Task: estimate the rSCAN result for the point defect In_Si in TaSiC2 [P6_3mc] (1/8 substitution) (remark: doubtful: it includes the strain energy of another functional's geometry).
Answer: substitution energy E_sub 1.54 eV